Simulation summary

transfer of CH2CHCHCH2 from adsorbed Ru(CH2CHCHCH2) to the Ru(10-11) surface, leaving a Ru adatom / rev-vdW-DF2 (remark: this method missed its lab check) / intrinsic activation energy of the surface step, from the adsorbed reactant: 0.32 eV
the reaction Al(CH3)3* → Al(CH3)2* + CH3* on Al/Ni-terminated NiAl(110) precovered with 0.6 iPr-amd per nm², 1.64 nm² cell, iPr-amd: N,N'-diisopropylacetamidinate / rev-vdW-DF2 (remark: this method missed its lab check on clean surfaces' barriers) / intrinsic activation energy of the surface step, from the adsorbed reactant: 0.14 eV / E_TS relative to the gas-phase reactant: -0.82 eV
elementary step Al(CH3)3Cl* + * → Al(CH3)3* + Cl* on RuAl(100) with Al termination / optB88-vdW//rev-vdW-DF2 (remark: the same calculation in rev-vdW-DF2 missed its lab check; an adsorbate has partly split) / intrinsic activation energy of the surface step, from the adsorbed reactant: 0.01 eV
*Si2H6 → *SiH3SiH2 + *H on t-MoSi2(112) (tetragonal phase, Si-terminated) / rev-vdW-DF2 (remark: this method missed its lab check) / intrinsic activation energy of the surface step, from the adsorbed reactant: 0.42 eV / E_TS relative to the gas-phase reactant: 0.03 eV
elementary step chain-C6* → 2 CCC* over Rh(111), chain-C6: a chain of bare carbon atoms / r2SCAN+rVV10//rev-vdW-DF2 (remark: the same calculation in rev-vdW-DF2 missed its lab check; the surface itself rearranges; the slab's lower magnetic state isn't used) / intrinsic activation energy of the surface step, from the adsorbed reactant: 1.65 eV
elementary step SiH2* → SiH* + H* on the Si-terminated (011) surface of MnP-type RhSi (axes b < a < c) / rev-vdW-DF2 (remark: this method missed its lab check; the saddle has no imaginary mode on a rigid slab) / intrinsic activation energy of the surface step, from the adsorbed reactant: 0.46 eV
surface dissociation step CH3CH2CH2C* + * → CH3CH2CHC* + H* on Al/Rh-terminated RhAl(110) / RPBE//rev-vdW-DF2 / intrinsic activation energy of the surface step, from the adsorbed reactant: 0.81 eV
the reaction CH2NH2* → CHNH2* + H* on Mo(111) / rev-vdW-DF2 (remark: this method missed its lab check) / intrinsic activation energy of the surface step, from the adsorbed reactant: 0.63 eV